Computed values

DFT-LDA run on HfWSi (space group Pnma, #62), (100) surface plane, 13.8 Å thick film finished: density of states within about 0.2 eV of the Fermi level = 0.515 states/eV per atom
rMS-RPBEl run on TiRu3P2 (space group Pmc2_1, #26), (010) surface plane, 20.4 Å thick film (remark: doubtful: the average over energy may be far from the value at the Fermi level itself, and can even change the other way) finished: density of states within about 0.2 eV of the Fermi level = 0.365 states/eV per atom
MS1 run on YPt3P (space group I4mm, #107), (100) surface plane, 5.9 Å thick film finished: density of states within about 0.2 eV of the Fermi level = 0.556 states/eV per atom
DFT (PBEsol) run on InAuZrTe3 (space group Cmcm, #63), (010) surface plane, 7.5 Å thick film finished: density of states within about 0.2 eV of the Fermi level = 0.125 states/eV per atom
HISS+SOC run on HfPt2, (101) film, about 13 Å thick ({301} on the underlying tetragonal axes), with Cu for the outermost Pt finished: density of states within about 0.2 eV of the Fermi level = 0.343 states/eV per atom
DFT (PBEsol) run on V2MoMn, (110)-cut slab, thickness of about 8 Å, with substitution of the outermost Mn by Co (remark: doubtful) finished: density of states within about 0.2 eV of the Fermi level = 0.988 states/eV per atom
HSEsol run on TiWN2 (space group P3m1, #156), (11-20) surface plane, 7.6 Å thick film finished: density of states within about 0.2 eV of the Fermi level = 0.297 states/eV per atom
DFT (r2SCAN) run on TiRh2, (010)-cut slab, thickness of about 8 Å, with substitution of the outermost Rh by Co (remark: doubtful) finished: density of states within about 0.2 eV of the Fermi level = 0.688 states/eV per atom, spin polarisation near the Fermi level = -29.89 %, largest spin moment on one atom = 1.969 μB
PBEsol+SOC run on PdNi4 (space group C2/m, #12), (100) surface plane, 10.8 Å thick film finished: density of states within about 0.2 eV of the Fermi level = 1.697 states/eV per atom, largest spin moment on one atom = 0.757 μB, largest orbital moment on one atom, in size = 0.093 μB
DFT (r2SCAN) run on ordered TaW4.5Mo0.5, (10-10)-cut slab, film thickness ~8 Å, {211}-oriented with respect to the parent cubic axes, Co in place of the outermost W finished: density of states within about 0.2 eV of the Fermi level = 0.662 states/eV per atom, spin polarisation near the Fermi level = -6.89 %, largest spin moment on one atom = 1.707 μB
hybrid DFT (HSE06) run on FePt4Ni3 (space group I4/mmm), (100) surface, 5.7 Å film finished: density of states within about 0.2 eV of the Fermi level = 0.406 states/eV per atom, spin polarisation near the Fermi level = -44.25 %, largest spin moment on one atom = 3.719 μB
HISS run on Y5Bi4Se (space group I4/m, #87) finished: density of states within about 0.2 eV of the Fermi level = 0.198 states/eV per atom
DFT-LDA run on Mg3Pd (space group P6_3/mmc, #194), (11-20) surface plane, 6.9 Å thick film finished: density of states within about 0.2 eV of the Fermi level = 0.491 states/eV per atom
BEEF-vdW run on Ti5NbCo4 (space group P4/mmm) finished: density of states within about 0.2 eV of the Fermi level = 0.984 states/eV per atom, spin polarisation near the Fermi level = 24.81 %, largest spin moment on one atom = 0.992 μB
DFT (r2SCAN) run on GaGe2Bi (space group I-42d), (110) surface, 8.5 Å film finished: density of states within about 0.2 eV of the Fermi level = 0.159 states/eV per atom
DFT (PBEsol) run on RuO3 (ruthenium trioxide) (space group P6_322, #182), (11-20) surface plane, 9.4 Å thick film finished: density of states within about 0.2 eV of the Fermi level = 0.497 states/eV per atom
rev-vdW-DF2 run on TaRhCoZn (space group I-4m2, #119) finished: density of states within about 0.2 eV of the Fermi level = 0.368 states/eV per atom, mean Fermi velocity = 5.137 10⁵ m/s
r2SCAN+D3(BJ) run on RuI3 (ruthenium(III) iodide) (space group P-31m, #162), 2D sheet, layer count 1 finished: density of states within about 0.2 eV of the Fermi level = 0.547 states/eV per atom, spin polarisation near the Fermi level = -98.56 %, largest spin moment on one atom = 0.684 μB
r2SCAN+rVV10 run on FeRh2In (space group Fm-3m, #225), (110) surface plane, 6.5 Å thick film finished: density of states within about 0.2 eV of the Fermi level = 0.568 states/eV per atom, spin polarisation near the Fermi level = -50.10 %, largest spin moment on one atom = 3.521 μB
hybrid DFT (HSE06) run on Ca2YGa6, (10-10)-cut slab, film thickness ca. 13 Å, Miller–Bravais indices {11-20} in the hexagonal parent, Sc substitution at the outermost Ca positions finished: density of states within about 0.2 eV of the Fermi level = 0.412 states/eV per atom
hybrid DFT (HSE06) run on ScGeTe3 (space group P21/m) finished: density of states within about 0.2 eV of the Fermi level = 0.312 states/eV per atom
DFT (r2SCAN) run on TaW5 (space group C2/m, #12) finished: density of states within about 0.2 eV of the Fermi level = 0.346 states/eV per atom
DFT (PBEsol) run on La5RuTe4, (001) film, about 10 Å thick (on the ordered crystal's own axes) finished: density of states within about 0.2 eV of the Fermi level = 0.909 states/eV per atom
BEEF-vdW run on NiAgAl3 (space group R3m, #160), (11-20) surface plane, 4.2 Å thick film (remark: doubtful: the cells may differ in a second way, such as a distortion that only some of them made, so their differences needn't come from the stated change) finished: density of states within about 0.2 eV of the Fermi level = 0.739 states/eV per atom